Computed values

formula  space group  functional  remark  energy of mixing ΔE_mix (reference states: Pb₄S₃Se and Sn₄S₃Se, both in space group Pmmm) [meV/atom]
Sn3PbS3Se  Pmmm  r2SCAN meta-GGA  doubtful: the cell and its end members may not have kept one structure  1.213